- bare Ru(0001), surface Ru atom (bonded to H and 9 Ru; level with the adsorbate-free surface's top heavy atom; one of 2 alike) beside reacted HexSH (split into C6H13S (on Ru) and H (on Ru)), coverage 0.99 per nm²: RPBE ΔSCF on r2SCAN+rVV10 geometries (remark: its lab check passed, but had no case like this; other products may be lower) Ru 3d5/2 binding energy (referenced to the Fermi level, calibrated to one measured line) 279.66 eV, ΔBE(Ru 3d5/2) vs. the substrate peak -0.33 eV